Simulation summary

| Compound | Space group | System | Theory | Remark | Near-Fermi-level density of states (DOS, window half-width ≈ 0.4 eV) [states/eV per atom] |
|---|---|---|---|---|---|
| triclinic intermetallic Ti<sub>2</sub>NbAl<sub>9</sub> | P-1 | neutral Al vacancy defect (Vac<sub>Al</sub>) (site 4 of 4), 24-atom cell | r2SCAN | - | 0.484 |
| tetragonal intermetallic PtNiAl<sub>4</sub> | I422 | - | revPBE+SOC | - | 0.406 |
| trigonal PtSnSSe<sub>3</sub> | P3m1 | substitutional Sb on the S site (Sb<sub>S</sub>), 1 in 4 | LDA | - | 0.243 |
| orthorhombic intermetallic Ru<sub>3</sub>Ir<sub>5</sub> | Amm2 | neutral Ru vacancy defect (Vac<sub>Ru</sub>) (site 2 of 3), 32-atom cell | optB88-vdW | - | 1.011 |
| hexagonal WSiC<sub>2</sub> | P6<sub>3</sub>mc | - | PBEsol | - | 0.400 |
| tetragonal intermetallic Na<sub>2</sub>Au | I4/mcm | neutral interstitial C (C<sub>i</sub>), 24-atom cell | PBEsol | - | 0.326 |
| tetragonal WGeSi | I4mm | substitutional Al on the Ge site (Al<sub>Ge</sub>), 20% Al | r2SCAN | doubtful: the average over energy may be far from the value at the Fermi level itself, and can even change the other way | 0.211 |
| tetragonal barium strontium niobium oxide (BaSrNb<sub>2</sub>O<sub>6</sub>) | I4/mmm | substitutional H on the O site (H<sub>O</sub>), 1 in 18 | PBE | - | 0.312 |
| orthorhombic Si<sub>2</sub>CGe | Pmn2<sub>1</sub> | neutral Si on the C site (Si<sub>C</sub>), 32-atom cell | GFN1-xTB (tight binding) | - | 0.159 |
| Ba2LaAg3O7 | Pmmm | N substituting for O (site 1 of 4), 7.14% N | revPBE | - | 0.388 |
| monoclinic SnSiGe<sub>2</sub>S<sub>4</sub>Se<sub>4</sub> | Pm | - | LDA | doubtful | 0.158 |
| InAu2Bi | P-6m2 | Cd substituting for In, 1 in 8 | PBEsol | doubtful | 0.323 |
| rhombohedral intermetallic MgY<sub>2</sub> | R32 | - | RPBE | - | 1.300 |
| trigonal ordered Ta<sub>0.5</sub>Nb<sub>0.5</sub>N | P31m | - | PBE | - | 0.120 |
| Al | I4/mmm | - | PBE | - | 0.400 |
| tetragonal sodium cadmium arsenide (Na<sub>5</sub>Cd<sub>2</sub>As<sub>3</sub>) | I4/mmm | neutral Cd vacancy defect (Vac<sub>Cd</sub>), 30-atom cell | r2SCAN | - | 0.425 |